At the mBEEF level, B2 YPd shows a formation energy of -0.99 eV per atom. In the lab, YPd (phase not stated) shows a formation enthalpy of -190 kJ/mol (298 K, high temperature calorimetry).
At the r2SCAN meta-GGA level, MgK2SiSe4 [I-42m] shows a volume of 31.4 Å³ per atom.
According to GGA-PBEsol, RbCaVI2Cl4 [C2] (spins alternating (010) planes) has a largest spin moment on one atom of 1.845 μB and an energy relative to the ferromagnetic start of 9.79 meV per V atom.
At the MACE-MPA-0 (machine-learned potential) level, TlSe-type In0.5Ga0.5Se (started as P4/ncc) shows an energy relative to the I4/mcm structure of -11.62 meV/atom.
According to DFT-LDA, 1T-ZrTe2 [P-3m1] (-1.6% uniaxial strain along [1-100]) has a density of states within about 0.2 eV of the Fermi level of 0.331 states/eV per atom and a mean Fermi velocity of 4.604 10⁵ m/s.
According to HSE06+D3, ZnGa2S4 [P-3m1] (at 8 GPa) has a change in volume of -13.46 %.
At the HSE06 hybrid DFT level, ordered Hg0.25Cd0.75Se0.5Te0.5 [R3m] (on the lattice of HgZn3Se2Te2) shows a theoretical smallest direct gap of 0.856 eV.
At the HSE06 hybrid DFT level, KHfTe2 [R3m] (remark: without LO-TO splitting) shows a highest zone-center phonon frequency of 183 cm⁻¹.
At the r2SCAN meta-GGA level, SrRu2O6 [P-31m] (+0.75% biaxial strain in the (11-20) plane) shows a strain normal to the (11-20) plane of -0.706 %.
According to WC, C15 NpOs2 has a net magnetic moment of 0.00 μB per atom. As measured, it has a saturation moment per atom of 0.13 μB (Laves).
According to r2SCAN meta-GGA, Cd4SnSTe2Se2 [C2/m] (on the lattice of Pb4SnSTe2Se2) has a mean distance to the nearest neighbour of 2.841 Å and a mean distance from the Cd site to its 6 nearest neighbours of 3.125 Å.
At the DFT-LDA level, Pd2Au3AgIn3 [P-62m] (remark: doubtful) shows a density of states within about 0.2 eV of the Fermi level of 0.367 states/eV per atom.